{"compound": "IrCo5Al6", "space_group": "Cmmm", "method": "PBEsol", "atomic volume [Å³/atom]": 11.7}
{"compound": "tetragonal BaMgBiF", "space_group": "P4/nmm", "system": "Fe-on-Mg substitution (FeMg), 1 out of 8", "method": "r²SCAN+rVV10", "total spin moment ms of the cell [μB]": 4, "largest local spin magnetic moment μ_spin [μB]": 3.416}